Simulation summary

formula & space group & system & method & average volume per atom [A^3/atom] \\
\hline
trigonal Nb$_2$C (diniobium carbide) & P-3m1, no. 164 & +1% biaxial strain in the (0001) plane & PBEsol & 14.0 \\
cubic MgNiO$_8$Ti$_4$ & F-43m, no. 216 & - & PBEsol & 10.5 \\
YSc2InN4 & Cm & +0.5% uniaxial strain along [100] & PBEsol & 12.4 \\
hexagonal CdO$_6$Sc$_2$Sn & P-6m2, no. 187 & at 3 GPa & MACE-MPA-0 (machine-learned potential) & 13.3 \\